Computed values

Formula	Symmetry	System	expt.	Functional	Remark	Result
ZrSc$_2$As$_2$S$_2$	Pmmm	-	-	AM05	-	density of states within about 0.4 eV of the Fermi level 0.359 states/eV per atom
CrPCl	-	sheet	-	rev-vdW-DF2	-	lattice constant a 3.471 Å; mean distance to the nearest neighbour 2.352 Å; height between the outermost atoms 2.603 Å
MgGeAsP	I212121	1 + 1 superlattice	-	MACE-MPA-0 (machine-learned potential)	-	formation energy -0.29 eV/atom
Mg$_6$SSe$_5$	Cm	-	-	LDA	-	electron effective mass 0.19 m_e
titanium disulfide	-	ultrathin sheet	-	PBE+D3(BJ)	-	computed band gap 0.00 eV
Bi2Te3	-	sheet, two layers, turned 180°, Te over a deeper Te	-	r2SCAN+rVV10	-	electron affinity 4.36 eV
PtK$_2$Se$_2$	Immm	-	-	PET-MAD-S 1.6 (machine-learned potential)	-	formation energy -1.09 eV/atom
lead selenide	-	ultrathin sheet, two layers, turned 180°, Pb over Pb	-	HSE	doubtful	electron affinity 5.71 eV
InGaS2	-	sheet, two layers, turned 180°, S over a hollow	-	PBE+D3(BJ)	doubtful	electron affinity 4.85 eV
anti-ThCr2Si2-type BiLa$_2$O$_2$	-	-	-	r²SCAN	-	volume 23.6 Å³/atom
AgRbMg$_2$F$_6$	P4/mmm	2 + 2 superlattice	-	GGA-PBE	-	density 4.446 g/cm³; mean distance to the nearest neighbour 2.179 Å; lattice constant a 4.051 Å; lattice constant c 16.20 Å; mean distance from Ag to its 12 nearest neighbours 2.832 Å; mean distance from Rb to its 12 nearest neighbours 2.897 Å
molybdenum diselenide	-	ultrathin sheet, two layers, turned 180°, Se over a hollow	-	HSE06@PBE	-	computed band gap 1.77 eV
ordered TaMo$_{0.5}$W$_{0.5}$N$_2$	P-6m2	1 + 1 superlattice	-	PET-OMat-S (machine-learned potential)	-	volume 10.6 Å³/atom
ordered Cd$_{0.25}$Zn$_{0.75}$Se$_{0.5}$Te$_{0.5}$	P3m1	-	-	PET-OMat-S+D3(BJ) (machine-learned potential)	-	elastic constant C44 14.25 GPa; Poisson's ratio (Hill average) 0.341; longitudinal speed of sound in a polycrystal 3.643 km/s; transverse speed of sound in a polycrystal 1.789 km/s; elastic Debye temperature 199.6 K
FePtB2	Pmc21	-	-	GGA-PBE	doubtful: it includes the strain energy of another functional's geometry	formation energy -0.07 eV/atom
WMnSr$_2$O$_6$	Fm-3m	-	density = 6.59 g/cm³ (cubic, (NH4)3FeF6 type, calculated from lattice constant), a = 8.01 Å (cubic, (NH4)3FeF6 type)	GGA-PBEsol	-	density 6.977 g/cm³; mean distance to the nearest neighbour 2.113 Å; lattice constant a 7.860 Å; mean distance from Sr to its 12 nearest neighbours 2.779 Å
Bi$_2$SSe$_2$	-	ultrathin sheet, two layers, parallel, Se over Se	-	PET-OMat-S+D3(BJ) (machine-learned potential)	-	binding energy of the two layers 0.177 J/m²
hcp cobalt	P6$_3$/mmc	-	saturation moment per atom = 1.72 μB (extrapolated to 0 K)	GGA-PBE	-	magnetic moment 1.59 μB/atom
HgZnS2	R3m	-	-	MACE-MPA-0 (machine-learned potential)	-	volume 23.5 Å³/atom
Pt2STe	-	sheet, two layers, turned 180°, S over Pt	-	LDA	-	computed band gap 0.00 eV
CoIrRu	P3m1	-	-	GGA-PBEsol	-	density of states within about 0.4 eV of the Fermi level 1.211 states/eV per atom; spin polarisation near the Fermi level -7.01 %; largest spin moment on one atom 1.198 μB
Re$_4$Nb$_2$TiTa	P2$_1$/m	2 + 2 superlattice	-	GGA-PBE	-	density of states within about 0.4 eV of the Fermi level 0.578 states/eV per atom
MgLi	P-3m1	4 + 4 superlattice	-	LDA	-	density of states within about 0.4 eV of the Fermi level 0.426 states/eV per atom
ordered Sn$_{0.25}$Ge$_{0.75}$Se	Cm	-	-	PET-OMat-S (machine-learned potential)	-	elastic Debye temperature 208.4 K
HfGeZr$_2$O$_8$	P1	1 + 1 superlattice	-	r²SCAN	-	electron effective mass 2.70 m_e
BiSbSe$_3$	-	ultrathin sheet	-	r²SCAN	doubtful	electron affinity 4.92 eV
NaAgIn2Se4	Pc	2 + 2 superlattice	-	LDA	-	hole mass (harmonic mean over directions) 0.199 m_e
ordered LiTa$_{0.5}$Nb$_{0.5}$O$_3$	R3	1 + 1 superlattice	-	GGA-PBE	-	volume 10.8 Å³/atom
potassium tantalate	Amm2	-	KTaO3 (perovskite, Pm-3m): band gap = 3.5 eV	HSE06@PBE	-	computed band gap 3.93 eV
BiNaTe$_2$	I4$_1$/amd	-	-	r2SCAN+rVV10	-	electron effective mass 0.07 m_e
ordered Ga$_{0.5}$Al$_{0.5}$As$_{0.5}$P$_{0.5}$	Pm	1 + 1 superlattice	-	GFN1-xTB (tight binding)	-	volume 22.2 Å³/atom
ordered Mg$_{0.25}$Cd$_{0.25}$Zn$_{0.5}$O	P3m1	1 + 1 superlattice	-	SevenNet-0 (machine-learned potential)	-	bulk modulus 114 GPa